The reaction Si2Cl6 → Si2Cl5* + Cl* at a full inhibitor layer of butanethiol (bound by BuSH → C4H9S* + ½ H2; 6.1 per nm²), less one molecule per cell, on bare W(110) (1.48 nm² cell, gas at 10 Pa) was studied in transition-state theory on r2SCAN+rVV10 (remark: not checked against measurements; from a constrained structure, not a true saddle; the inhibitors move aside, over an unknown barrier; the reference layer relaxed to a lower form; with estimated vibrations), where its log10(ν / s⁻¹) of the reaction out of the adsorbed state at 400 °C equals 12.4 and its decadic logarithm of the rate coefficient in s⁻¹ for reaction out of the adsorbed state at 400 °C equals -3.6.